DFT results

Crystal  Symmetry  Method  Magnetic moment [μB per atom]
Co1 Hf1 Pt2  P4/mmm  HSE06 hybrid DFT  0.33